First-principles data

Within r2SCAN, Li2AgGe in #166 (remark: metallic, and in good metals electrons carry most of the heat) is found to have a ratio of bulk to shear moduli (K/G) of 1.72, a longitudinal acoustic velocity of 4.36 km s⁻¹, a transverse speed of sound of 2.50 km s⁻¹, an average acoustic velocity of 2.77 km s⁻¹, a Debye temp. of 333 K and a minimum lattice contribution to the thermal conductivity of 0.85 W/m·K.
Within r2SCAN, BaSr2Y6O12 in #174 is found to have a ratio of bulk to shear moduli (K/G) of 1.88, a longitudinal acoustic velocity of 6.19 km s⁻¹, a transverse speed of sound of 3.45 km s⁻¹, an average acoustic velocity of 3.84 km s⁻¹, a Debye temp. of 464 K and a minimum lattice contribution to the thermal conductivity of 1.2 W/m·K.
Ti2Ni2Zn in #127 was studied in r2SCAN (remark: metallic, and in good metals electrons carry most of the heat), where its ratio of bulk to shear moduli (K/G) equals 2.56, its longitudinal acoustic velocity equals 5.91 km s⁻¹, its transverse speed of sound equals 2.99 km s⁻¹, its average acoustic velocity equals 3.35 km s⁻¹, its Debye temp. equals 418 K and its minimum lattice contribution to the thermal conductivity equals 1.2 W/m·K.
AgFe2S3 in #14 was studied in r2SCAN, where its ratio of bulk to shear moduli (K/G) equals 3.18, its longitudinal acoustic velocity equals 4.14 km s⁻¹, its transverse speed of sound equals 1.95 km s⁻¹, its average acoustic velocity equals 2.19 km s⁻¹, its Debye temp. equals 238 K and its minimum lattice contribution to the thermal conductivity equals 0.59 W/m·K.
Within r2SCAN, VGe in #63 (remark: metallic, and in good metals electrons carry most of the heat) is found to have a ratio of bulk to shear moduli (K/G) of 1.32, a longitudinal acoustic velocity of 5.84 km s⁻¹, a transverse speed of sound of 3.59 km s⁻¹, an average acoustic velocity of 3.96 km s⁻¹, a Debye temp. of 480 K and a minimum lattice contribution to the thermal conductivity of 1.2 W/m·K.
CuZnAs2O7 in P21/c was studied in r2SCAN, where its ratio of bulk to shear moduli (K/G) equals 2.65, its longitudinal acoustic velocity equals 5.83 km s⁻¹, its transverse speed of sound equals 2.92 km s⁻¹, its average acoustic velocity equals 3.28 km s⁻¹, its Debye temp. equals 425 K and its minimum lattice contribution to the thermal conductivity equals 1.2 W/m·K.
Co8Cu in #139 was studied in r2SCAN (remark: metallic, and in good metals electrons carry most of the heat), where its ratio of bulk to shear moduli (K/G) equals 2.23, its longitudinal acoustic velocity equals 6.01 km s⁻¹, its transverse speed of sound equals 3.19 km s⁻¹, its average acoustic velocity equals 3.56 km s⁻¹, its Debye temp. equals 478 K and its minimum lattice contribution to the thermal conductivity equals 1.4 W/m·K.
Er2YbS4 in #62 was studied in r2SCAN, where its ratio of bulk to shear moduli (K/G) equals 1.89, its longitudinal acoustic velocity equals 4.31 km s⁻¹, its transverse speed of sound equals 2.40 km s⁻¹, its average acoustic velocity equals 2.68 km s⁻¹, its Debye temp. equals 282 K and its minimum lattice contribution to the thermal conductivity equals 0.63 W/m·K.